| Compound | Space group | System | Method | Remark | Result |
|---|---|---|---|---|---|
| H12Si108 model of a-Si:H with 10% H | - | reaction Si-Si + H2 → Si-H + H-Si of one molecule with one Si-Si bond, representative site, bond length 2.33 Å, first shell of attacked Si: 4 Si, first shell of leaving Si: 4 Si at 89°, 111°, 134° to the bond | PBE0-D3(BJ) on r2SCAN+rVV10 geometries | barely checked against measurements; a learned potential made the glass; other bonds change too; probably about 0.2 eV too low, to judge by coupled cluster on molecules | E_act with respect to the molecule's most favorable state next to the bond 1.95 eV |
| the aqueous equilibrium [Hf(OH)4(H2O)2] + HF ⇌ [HfF(OH)3(H2O)2] + H2O | - | - | LC-ωPBE-D3(BJ)/SMD//B3LYP-D4 with no outer waters | not checked against measurements, and ωB97M-V/SMD's mean absolute error on binding constants is 8.1 log units | logarithmic equilibrium constant log K at 25 °C 12.7 |
| gaseous CI3 | - | name: triiodomethyl radical | CCSD(T)//ωB97X-D3(BJ) | - | adiabatic ionization energy 7.46 eV |
| IGZO | P2/m | Sn(Ga)–O(i), cation-ordered structure, lowest-energy configuration for each charge state | DFT (r2SCAN) | not checked against measurements | relaxation volume of the defect with charge -1, electron chemical potential at the VBM 17.1 Å3; ΔV_rel (q = -1, EF = EC) 13.9 Å3; biaxial strain coefficient of the formation energy ((001) plane, tensile strain positive) in charge state -1, Fermi energy at the valence-band maximum -281 meV/%; formation energy change per unit tensile strain under [100] uniaxial stress, q = -1, EF at the valence band maximum -76 meV/% |
| silicon | Fd-3m | Hf_Si at the (111) CTB, charge state 0 | r2SCAN (VASP) | - | defect relaxation volume away from the fault, in the bulk-like region 14.6 Å3 |
| Nb on W's site in free-standing monolayer WSe2 (2H) under 2% biaxial compression | - | - | hybrid DFT (HSE06) | depends on the cell's size; such values missed their lab check | (-1/0) charge transition level above the VBM 0.51 eV; (-1/0) charge transition level below the CBM 1.64 eV; position of the 0/-1 defect transition level relative to E_vac -4.89 eV |
| clean W(110) | - | reaction [CH3S]* + Hf(NMe2)4 → NMe2* + [CH3S]Hf(NMe2)3 (Hf(NMe2)4 = tetrakis(dimethylamido)hafnium) at a full inhibitor layer of methanethiol (bound by MeSH → CH3S* + ½ H2; 8.1 per nm²), less one molecule per cell,, supercell area 1.48 nm², p_gas = 10 Pa | transition-state theory on r2SCAN+rVV10 | not checked against measurements; an inhibitor lifts off the surface, over an unknown barrier; from a constrained structure, not a true saddle; the final products' energy is unknown; the reference layer relaxed to a lower form; with estimated vibrations | log10 of net reaction events per site per second at 150 °C, disregarding competing reactions -37.3; log10 of net reaction events per site per second at 250 °C, disregarding competing reactions -31.5; log10 of net reaction events per site per second at 350 °C, disregarding competing reactions -27.5 |
| gas-phase reaction WCl4(OH)2 → WCl3(OH)2 + Cl | - | - | ωB97M(2)//PBE0-D3(BJ) | - | BDE_298 224.7 kJ/mol |